the reaction cyclo[CH(SiH2)CHCHCHCH]* → (Cp)* + SiH2* on Mo/Si-terminated tetragonal MoSi2(110) | harmonic transition-state theory on RPBE//rev-vdW-DF2 | log10 of the rate constant of the forward reaction in s⁻¹ at 200 °C: 7.7 | log10 of the rate constant of the forward reaction in s⁻¹ at 300 °C: 8.8 | log10 of the rate constant of the forward reaction in s⁻¹ at 400 °C: 9.6 | log10 of the reverse reaction rate per site in s⁻¹ at unit coverages and 300 °C: 8.8
Ni(CH2CHCH2)2* -> Ni(CH2CHCH2)(CH2CHCH)* + H* on δ-Ni2Si(100) with Ni termination, in the b < a < c setting | harmonic transition-state theory on optB88-vdW//rev-vdW-DF2 (remark: the same calculation in rev-vdW-DF2 missed its lab check on barriers) | log10 of the rate constant of the forward reaction in s⁻¹ at 200 °C: 5.4 | log10 of the rate constant of the forward reaction in s⁻¹ at 300 °C: 6.7 | log10 of the rate constant of the forward reaction in s⁻¹ at 400 °C: 7.7
decomposition of surface-bound CH3CH2OH to surface-bound CH3CH2O and H on Ru(0001) with 11.8 coadsorbed F atoms per nm², 1.02 nm² cell | harmonic transition-state theory on optB88-vdW//rev-vdW-DF2 (remark: the same calculation in rev-vdW-DF2 missed its lab check on clean surfaces' barriers) | log10 of the rate constant of the forward reaction in s⁻¹ at 200 °C: -7.0 | log10 of the rate constant of the forward reaction in s⁻¹ at 300 °C: -3.5 | log10 of the rate constant of the forward reaction in s⁻¹ at 400 °C: -1.0 | log10 of the reverse reaction rate per site in s⁻¹ at unit coverages and 300 °C: 5.8 | log10 of the reactive sticking coefficient at 300 °C, neglecting site blocking by the layer: -7.0
the reaction Ni(CH3C(O)CHC(CH2)O)(acac)* → Ni(acac)* + CH3C(O)CHC(CH2)O* on Al-terminated Ni2Al3(10-11), acac: acetylacetonate | harmonic transition-state theory on rev-vdW-DF2 (remark: this method missed its lab check on barriers; the barrier may be far too high, as the path may not begin at the reactant's lowest pose) | log10 of the rate constant of the forward reaction in s⁻¹ at 200 °C: 3.5 | log10 of the rate constant of the forward reaction in s⁻¹ at 300 °C: 5.2 | log10 of the rate constant of the forward reaction in s⁻¹ at 400 °C: 6.4 | log10 of the reverse reaction rate per site in s⁻¹ at unit coverages and 300 °C: -11.1
reaction Ti(N(CH3)2)3(Cp)* → Ti(cyclo[CCHCHCHCH])(N(CH3)2)3* + H* on Si-terminated C54-TiSi2(111) precovered with 17.6 Ti per nm², 1.82 nm² cell | harmonic transition-state theory on r²SCAN+rVV10//rev-vdW-DF2 (remark: the same calculation in rev-vdW-DF2 missed its lab check on clean surfaces' barriers; the program warned about an electronic state; an adsorbed state may be short-lived; may be too fast, as any rise to the separated fragments isn't counted) | log10 of the rate constant of the forward reaction in s⁻¹ at 200 °C: 13.0 | log10 of the rate constant of the forward reaction in s⁻¹ at 300 °C: 13.1 | log10 of the rate constant of the forward reaction in s⁻¹ at 400 °C: 13.1
reaction RuCl2(CO)3* → RuCl2(CO)2* + CO* on Ru/Si-terminated CsCl-type RuSi(110) precovered with 4.1 I per nm², 0.97 nm² cell | harmonic transition-state theory on RPBE//rev-vdW-DF2 (remark: may be too fast, as any rise to the separated fragments isn't counted) | log10 of the rate constant of the forward reaction in s⁻¹ at 200 °C: -19.4 | log10 of the rate constant of the forward reaction in s⁻¹ at 300 °C: -14.2 | log10 of the rate constant of the forward reaction in s⁻¹ at 400 °C: -10.5 | log10 of the reactive sticking coefficient at 300 °C, neglecting site blocking by the layer: -30.2
reaction Ir(MeCp)(chd)* → Ir(MeCp)* + chd* on Ir(211) precovered with 5.5 H per nm², 1.82 nm² cell, chd: 1,3-cyclohexadiene | harmonic transition-state theory on rev-vdW-DF2 (remark: this method missed its lab check on clean surfaces' barriers; an adsorbate's ring lies on the surface, and has nearly left its metal; may be too fast, as any rise to the separated fragments isn't counted) | log10 of the rate constant of the forward reaction in s⁻¹ at 200 °C: 9.3 | log10 of the rate constant of the forward reaction in s⁻¹ at 300 °C: 10.0 | log10 of the rate constant of the forward reaction in s⁻¹ at 400 °C: 10.4
CH3CH2OH* dissociation into CH2CH2OH* + H* on the Rh(111) surface at an acac coverage of 1.9 nm⁻², 1.57 nm² cell, acac: acetylacetonate | harmonic transition-state theory on RPBE//rev-vdW-DF2 (remark: the reactant is unbound in this method, so this means little) | log10 of the rate constant of the forward reaction in s⁻¹ at 200 °C: 1.2 | log10 of the rate constant of the forward reaction in s⁻¹ at 300 °C: 3.0 | log10 of the rate constant of the forward reaction in s⁻¹ at 400 °C: 4.3
reaction Mo((CH3)3CN)2Cl* + Al(CH3)3Cl* → Mo((CH3)3CN)2(CH3)Cl* + Al(CH3)2Cl* on Mo(110) | harmonic transition-state theory on RPBE//rev-vdW-DF2 (remark: a pose with a barely broken bond is lower; the path may rise further; a lower minimum lies just before the saddle; only an estimate, as no saddle converged; further bonds break past the saddle) | log₁₀(k1/s⁻¹), forward step, per site with θ = 1 for each adsorbed reactant, T = 200 °C: -0.5 | log₁₀(k1/s⁻¹), forward step, per site with θ = 1 for each adsorbed reactant, T = 300 °C: 1.4 | log₁₀(k1/s⁻¹), forward step, per site with θ = 1 for each adsorbed reactant, T = 400 °C: 2.7
decomposition of surface-bound Mo(PF3)5 to surface-bound Mo(PF3)4 and PF3 on silicon-terminated Mo5Si3(110) | harmonic transition-state theory on optB88-vdW//rev-vdW-DF2 (remark: the same calculation in rev-vdW-DF2 missed its lab check on barriers) | log10 of the rate constant of the forward reaction in s⁻¹ at 200 °C: 7.7 | log10 of the rate constant of the forward reaction in s⁻¹ at 300 °C: 8.7 | log10 of the rate constant of the forward reaction in s⁻¹ at 400 °C: 9.3 | log10 of the reverse reaction rate per site in s⁻¹ at unit coverages and 300 °C: -2.8
surface reaction NiCl2* + Al* → AlCl* + NiCl* on the Al-terminated NiAl(100) surface | harmonic transition-state theory on RPBE//rev-vdW-DF2 (remark: the saddle is only one stage's, and another may be higher; DFT didn't follow the whole path) | log₁₀(k1/s⁻¹), forward step, per site with θ = 1 for each adsorbed reactant, T = 200 °C: 5.3 | log₁₀(k1/s⁻¹), forward step, per site with θ = 1 for each adsorbed reactant, T = 300 °C: 6.7 | log₁₀(k1/s⁻¹), forward step, per site with θ = 1 for each adsorbed reactant, T = 400 °C: 7.6 | log10 of the reverse reaction rate per site in s⁻¹ at unit coverages and 300 °C: 4.5
CH3NH* → CH3N* + H* on Al/Ru-terminated RuAl(110) | harmonic transition-state theory on optB88-vdW//rev-vdW-DF2 (remark: the same calculation in rev-vdW-DF2 missed its lab check on barriers) | log10 of the rate constant of the forward reaction in s⁻¹ at 200 °C: 7.9 | log10 of the rate constant of the forward reaction in s⁻¹ at 300 °C: 8.9 | log10 of the rate constant of the forward reaction in s⁻¹ at 400 °C: 9.5 | log10 of the reverse reaction rate per site in s⁻¹ at unit coverages and 300 °C: 0.9
reaction Cu(cyclo[CCHCHCHCH])* → Cu* + cyclo[CCHCHCHCH]* on Al/Cu-terminated η2-CuAl(001) (axes b < c < a) | harmonic transition-state theory on RPBE//rev-vdW-DF2 | log10 of the rate constant of the forward reaction in s⁻¹ at 200 °C: 6.7 | log10 of the rate constant of the forward reaction in s⁻¹ at 300 °C: 7.7 | log10 of the rate constant of the forward reaction in s⁻¹ at 400 °C: 8.4 | log10 of the reverse reaction rate per site in s⁻¹ at unit coverages and 300 °C: 8.0
the reaction Co(acac)2* → Co(acac)* + acac* on Co/Si-terminated CoSi(100) precovered with 1.9 acac per nm², 1.56 nm² cell, acac: acetylacetonate | harmonic transition-state theory on RPBE//rev-vdW-DF2 (remark: a lower path may have been missed; only an estimate, as no saddle converged; may be too fast, as any rise to the separated fragments isn't counted; the reactant is unbound in this method, so this means little) | log10 of the rate constant of the forward reaction in s⁻¹ at 200 °C: -20.5 | log10 of the rate constant of the forward reaction in s⁻¹ at 300 °C: -14.8 | log10 of the rate constant of the forward reaction in s⁻¹ at 400 °C: -10.9
CH3CCH* → CH2CCH* + H* on Hf/N-terminated HfN(100) | harmonic transition-state theory on rev-vdW-DF2 (remark: this method missed its lab check on barriers) | log10 of the rate constant of the forward reaction in s⁻¹ at 200 °C: 1.8 | log10 of the rate constant of the forward reaction in s⁻¹ at 300 °C: 3.6 | log10 of the rate constant of the forward reaction in s⁻¹ at 400 °C: 4.9 | log10 of the reverse reaction rate per site in s⁻¹ at unit coverages and 300 °C: 0.0 | log10 γ at 300 °C, γ = reaction probability per gas-surface collision: 0.0
reaction Ni(tmeda)Cl2* → Ni(CH3N(CH2)CH2CH2N(CH3)CH3)Cl2* + H* on Ni/Si-terminated NiSi(111) precovered with 3.9 I per nm², 1.54 nm² cell, tmeda: tetramethylethylenediamine | harmonic transition-state theory on rev-vdW-DF2 (remark: this method missed its lab check on clean surfaces' barriers; the barrier may be too high, as the path starts above the reactants' lowest state; the barrier may be too low, as DFT didn't follow the whole path; may be too fast, as any rise to the separated fragments isn't counted) | log10 of the rate constant of the forward reaction in s⁻¹ at 200 °C: -5.0 | log10 of the rate constant of the forward reaction in s⁻¹ at 300 °C: -1.8 | log10 of the rate constant of the forward reaction in s⁻¹ at 400 °C: 0.5